Computed values

1. tetragonal Ir2GeSi2 (#139): PBEsol V/N 15.8 Å³/atom
2. ScNbO4 (I-4m2): PBEsol lowest optical phonon frequency at Γ (imaginary shown as negative) -43.05 cm-1
3. Hg3Zn2SeTe4 (R3m), -1% biaxial strain in the (0001) plane: PET-OMAD-S+D3(BJ) (machine-learned potential) V/N 29.3 Å³/atom
4. monoclinic SrYbMg4Bi4 (#12): PBEsol unit-cell edge length a 17.44 Å, cell length b 4.754 Å, lattice parameter c 8.223 Å, D_calc 6.593 g/cc, average nearest-neighbor distance 2.984 Å, lattice parameter β (conventional cell) 118.1 degrees